Calculated properties

At the r2SCAN on HSE06 geometries level, the Nb_Zr–C_O pair in monoclinic zirconia (space group P2_1/c) (charge -2, spin 1/2, on the O site with 4 Zr at a mean 2.21 Å, about C1 symmetry, nucleus: Zr with 6 O at 2.08 to 2.30 Å and 1 C at 2.15 Å, 3.3 Å from the atom with the most spin) (remark: hardly checked against measurements for such a metal; the isotropic part is numerically unsure by about 3 MHz; the isotropic part lacks core polarization; in a test radical the isotropic part was over 25% off the all-electron value) shows an a_iso(⁹¹Zr) of 5.47 MHz.